Computed values

r2SCAN+U run on Mn₂FeWO₆ [P1], (001) slab, top layer Mn, then 3 O, from the bulk band edges finished: ionization potential (IP) = 5.94 eV
DFT-r2SCAN run on Tl₂TiO₃ [Pnma], (100) slab, top layer O, then TlO, from the bulk band edges finished: ionization potential (IP) = 5.04 eV
DFT-HSE06 run on PbBiO(AsO₄) [C2/m], (111̄) slab, top layer Pb, then O, from the bulk band edges finished: ionization potential (IP) = 6.38 eV
DFT-r2SCAN run on Ba₂ZnTeO₆ [R3̄m], (011̄2) slab, top layer Ba, then O, from the bulk band edges finished: ionization potential (IP) = 4.74 eV
DFT-r2SCAN run on Cu2Al2Se3S [C2], (110) surface, ending in Cu over Se, from the bulk band edges finished: ionization potential (IP) = 5.23 eV
DFT-r2SCAN run on BaZrSiO₅ [C2/c], (100) slab, top layer O, then O and BaZrSiO, from the bulk band edges finished: ionization potential (IP) = 6.18 eV
r2SCAN+rVV10 run on Ba4As2Te [I41/amd], (001) surface, ending in half a plane of Te over 2 Ba, from the bulk band edges finished: ionization potential (IP) = 3.20 eV
r2SCAN+rVV10 run on In₂Se₅ [Cc], (010) slab, top layer Se, then Se and Se, from the bulk band edges finished: ionization potential (IP) = 5.42 eV